{"compound": "Si", "system": "substitutional C dopant paired with a substitutional As dopant, C3v-symmetric defect, net charge -1", "method": "RPBE at r2SCAN's lattice", "average distance between the defect C and its 3 neighbouring Si atoms in a supercell of 64 lattice sites sampled at a single k-point [angstrom]": 1.888}